Calculated properties

compound  symmetry  functional  result
nickel metavanadate  C2/m, monoclinic  r2SCAN+U  bulk elastic modulus 65 GPa
YAg3Si2O7  P63/m  r²SCAN  volume 14 A^3/atom
Br₅InSnSr  P2₁/c, monoclinic  r2SCAN+rVV10  formation energy per atom -1.4 eV per atom
Ca₇O₂₄Os₄Y₅  P1, triclinic  r2SCANh  volume 13 A^3/atom